Simulation summary

With DFT (r2SCAN), we obtain for TiTcRuSb (F-43m) a nearest-neighbour bond length d(Tc–Sb) of 2.71 Å, a nearest-neighbour bond length d(Ti–Ru) of 2.71 Å and a nearest-neighbour bond length d(Ti–Tc) of 2.71 Å.
With DFT (r2SCAN), we obtain for BiC2CuSc4 (P-6m2) a nearest-neighbour bond length d(Sc–C) of 2.27 Å, a nearest-neighbour bond length d(Sc–Cu) of 2.78 Å and a nearest-neighbour bond length d(Sc–Bi) of 3.21 Å.
Calculations on FeNi6Cu (P-6m2) with DFT (r2SCAN) yield a closest Ni–Ni contact distance of 2.45 Å, a nearest-neighbour bond length d(Ni–Cu) of 2.48 Å and a nearest-neighbour bond length d(Fe–Ni) of 2.49 Å.
Calculations on Pd4PtSn3Sr2 (P-4m2) with DFT (r2SCAN) yield a nearest-neighbour bond length d(Pd–Sn) of 2.62 Å, a nearest-neighbour bond length d(Pd–Pt) of 2.72 Å and a nearest-neighbour bond length d(Sr–Pd) of 3.33 Å.